| formula | system | functional | remark | initial-state contribution to the Zn 1s binding energy shift from the average over Zn atoms in the defect-free film [eV] | initial-state ΔBE(Zn 1s) vs. the same atom without the defect [eV] |
|---|---|---|---|---|---|
| amorphous InGaZnO4 | Zn atom (bonded to 4 O; 3.71 Å from the defect) at interstitial H (charge -1; as a hydroxyl; nearest metals Ga at 2.2 Å, Zn at 2.3 Å, Ga at 2.7 Å, Ga at 2.7 Å and In at 3.0 Å) | r²SCAN | not checked against measurements; a learned potential made the glass; metals trap two of the electrons, and in HSE06 such forms are almost never as stable as charge +1; without the cell's charged background, about 0.2 eV higher per unit of positive charge; with the core hole its sign may differ | 0.21 | 0.02 |